[r2SCAN+rVV10] triclinic Cd3Pd(H2PO3)8·4H2O (P1) (remark: the magnetic order is undecided): largest site-resolved magnetic moment = 1.40 μB, magnetic polarization J = 0.04 T, lowest energy among non-FM spin configurations, referenced to FM = 0.0 meV per magnetic atom
[r²SCAN] monoclinic Ir8As23S (Pm): largest site-resolved magnetic moment = 0.23 μB, magnetic polarization J = 0.00 T, lowest energy among non-FM spin configurations, referenced to FM = -2 meV per magnetic atom
[r²SCAN] G-phase Co16Ta6Ge7: largest site-resolved magnetic moment = 1.28 μB, magnetic polarization J = 0.00 T, absolute DOS spin polarization at E_F = 0.00 %, lowest energy among non-FM spin configurations, referenced to FM = -16 meV per magnetic atom
[HSE06] Ca24Ru5VO36 (P-3) (remark: the magnetic order is undecided): largest site-resolved magnetic moment = 1.20 μB, magnetic polarization J = 0.04 T, lowest energy among non-FM spin configurations, referenced to FM = -5 meV per magnetic atom
[r²SCAN] triclinic NbZr16Pb15O48 (P1) (remark: the magnetic order is undecided): largest site-resolved magnetic moment = 1.26 μB, magnetic polarization J = 0.03 T, lowest energy among non-FM spin configurations, referenced to FM = 0.0 meV per magnetic atom
[r2SCAN+U] orthorhombic Nb2NiO6 (Pbcn) (remark: the magnetic order is undecided): largest site-resolved magnetic moment = 1.70 μB, magnetic polarization J = 0.23 T, lowest energy among non-FM spin configurations, referenced to FM = 0.0 meV per magnetic atom
[r²SCAN] Ba2Ir3O8 (R-3m) (remark: the magnetic order is undecided): largest site-resolved magnetic moment = 0.25 μB, magnetic polarization J = 0.00 T, absolute DOS spin polarization at E_F = 0.00 %, lowest energy among non-FM spin configurations, referenced to FM = -3 meV per magnetic atom
[r2SCAN+rVV10] orthorhombic Cu4Ce2SrGe4 (Immm) (remark: the magnetic order is undecided): largest site-resolved magnetic moment = 0.73 μB, magnetic polarization J = 0.00 T, absolute DOS spin polarization at E_F = 0.00 %, lowest energy among non-FM spin configurations, referenced to FM = -3 meV per magnetic atom
[r²SCAN] tetragonal Mn4CaSi2 (P4_2/mnm): largest site-resolved magnetic moment = 3.61 μB, magnetic polarization J = 0.00 T, absolute DOS spin polarization at E_F = 0.00 %, lowest energy among non-FM spin configurations, referenced to FM = -219 meV per magnetic atom
[r2SCAN+rVV10] tetragonal AlBa3O5 (I4/mcm): largest site-resolved magnetic moment = 0.44 μB, magnetic polarization J = 0.08 T, absolute DOS spin polarization at E_F = 100 %, lowest energy among non-FM spin configurations, referenced to FM = 42 meV per magnetic atom
[PBEsol] orthorhombic Sn8CrGe7F48 (Fmmm) (remark: the magnetic order is undecided): largest site-resolved magnetic moment = 1.57 μB, magnetic polarization J = 0.02 T, lowest energy among non-FM spin configurations, referenced to FM = 0.0 meV per magnetic atom
[r²SCAN] orthorhombic Sn15Fe48Ti (Fmm2): largest site-resolved magnetic moment = 2.78 μB, magnetic polarization J = 1.63 T, absolute DOS spin polarization at E_F = 34 %
[PBEsol] orthorhombic Sc4C2As (Cmcm) (remark: the magnetic order is undecided): largest site-resolved magnetic moment = 0.13 μB, magnetic polarization J = 0.08 T, absolute DOS spin polarization at E_F = 9 %
[r²SCAN] tetragonal MnIr2Si (I4/mmm): largest site-resolved magnetic moment = 3.67 μB, magnetic polarization J = 0.00 T, absolute DOS spin polarization at E_F = 0.00 %, lowest energy among non-FM spin configurations, referenced to FM = -15 meV per magnetic atom
[r²SCAN] orthorhombic Sn7Ag24Co (Imm2) (remark: the magnetic order is undecided): largest site-resolved magnetic moment = 2.16 μB, magnetic polarization J = 0.04 T, absolute DOS spin polarization at E_F = 8 %
[r²SCAN] rhombohedral Cr5Sr5O14 (R-3m): largest site-resolved magnetic moment = 2.25 μB, magnetic polarization J = 0.00 T, absolute DOS spin polarization at E_F = 92 %, lowest energy among non-FM spin configurations, referenced to FM = -81 meV per magnetic atom
[r2SCAN+rVV10] tetragonal Ti2Ge (I4/mmm): largest site-resolved magnetic moment = 0.57 μB, magnetic polarization J = 0.00 T, absolute DOS spin polarization at E_F = 0.00 %, lowest energy among non-FM spin configurations, referenced to FM = -10 meV per magnetic atom
[r2SCAN+U] GdMoO4F (P21/c) (remark: the magnetic order is undecided): largest site-resolved magnetic moment = 6.86 μB, magnetic polarization J = 0.00 T, lowest energy among non-FM spin configurations, referenced to FM = 0.0 meV per magnetic atom
[r2SCAN+D3] 3R-NbSe2 (remark: the magnetic order is undecided): largest site-resolved magnetic moment = 0.54 μB, magnetic polarization J = 0.15 T, absolute DOS spin polarization at E_F = 71 %, lowest energy among non-FM spin configurations, referenced to FM = 1 meV per magnetic atom
[r²SCAN] Magnéli phase V5O9 (P-1): largest site-resolved magnetic moment = 1.29 μB, magnetic polarization J = 0.58 T, absolute DOS spin polarization at E_F = 100 %, lowest energy among non-FM spin configurations, referenced to FM = 18 meV per magnetic atom
[r²SCAN] tau-boride Ni21Sc2B6: largest site-resolved magnetic moment = 0.42 μB, magnetic polarization J = 0.04 T, absolute DOS spin polarization at E_F = 13 %, lowest energy among non-FM spin configurations, referenced to FM = 5 meV per magnetic atom
[r2SCAN+U] triclinic Mn2Ni3Li5O10 (P-1): largest site-resolved magnetic moment = 2.61 μB, magnetic polarization J = 0.00 T, lowest energy among non-FM spin configurations, referenced to FM = -10 meV per magnetic atom
[r²SCAN] tetragonal Al5Mn2Ti (P4/mmm): largest site-resolved magnetic moment = 3.17 μB, magnetic polarization J = 0.60 T, absolute DOS spin polarization at E_F = 31 %, lowest energy among non-FM spin configurations, referenced to FM = 6 meV per magnetic atom
[PBEsol] hexagonal SnFe3 (P6_3/mmc): largest site-resolved magnetic moment = 2.21 μB, magnetic polarization J = 1.45 T, absolute DOS spin polarization at E_F = 3 %, lowest energy among non-FM spin configurations, referenced to FM = 41 meV per magnetic atom [experiment: ordered moment 2.27 μB (D0_19, for Fe, 77 K), saturation magnetisation 1.48 T (300 K)]
[OFR2] MnSi2 (P4/mmm): largest site-resolved magnetic moment = 0.64 μB, magnetic polarization J = 0.00 T, absolute DOS spin polarization at E_F = 0.00 %, lowest energy among non-FM spin configurations, referenced to FM = -12 meV per magnetic atom
[r²SCAN] tetragonal Ni5Fe7 (P4/mmm): largest site-resolved magnetic moment = 2.95 μB, magnetic polarization J = 1.98 T, absolute DOS spin polarization at E_F = 58 %, lowest energy among non-FM spin configurations, referenced to FM = 19 meV per magnetic atom
[r2SCAN+U] tetragonal MoBaO3 (P4/mmm): largest site-resolved magnetic moment = 1.05 μB, magnetic polarization J = 0.00 T, absolute DOS spin polarization at E_F = 0.00 %, lowest energy among non-FM spin configurations, referenced to FM = -113.5 meV per magnetic atom
[r²SCAN] orthorhombic PtTi5 (Cmmm): largest site-resolved magnetic moment = 1.03 μB, magnetic polarization J = 0.00 T, absolute DOS spin polarization at E_F = 0.00 %, lowest energy among non-FM spin configurations, referenced to FM = -64 meV per magnetic atom
[r²SCAN] rhombohedral GaCu2Ba2 (R-3m) (remark: the magnetic order is undecided): largest site-resolved magnetic moment = 0.02 μB, magnetic polarization J = 0.03 T, absolute DOS spin polarization at E_F = 8 %
[r²SCAN] rhombohedral Y5N (R-3m): largest site-resolved magnetic moment = 0.19 μB, magnetic polarization J = 0.04 T, absolute DOS spin polarization at E_F = 28 %, lowest energy among non-FM spin configurations, referenced to FM = -39 meV per magnetic atom
[r²SCAN] orthorhombic Sn4Mn4La3 (Immm): largest site-resolved magnetic moment = 4.05 μB, magnetic polarization J = 0.00 T, absolute DOS spin polarization at E_F = 0.00 %, lowest energy among non-FM spin configurations, referenced to FM = -109 meV per magnetic atom
[r2SCAN+rVV10] Ni2TiTe3 (P21/m) (remark: the magnetic order is undecided): largest site-resolved magnetic moment = 0.29 μB, magnetic polarization J = 0.00 T, absolute DOS spin polarization at E_F = 0.00 %, lowest energy among non-FM spin configurations, referenced to FM = -1 meV per magnetic atom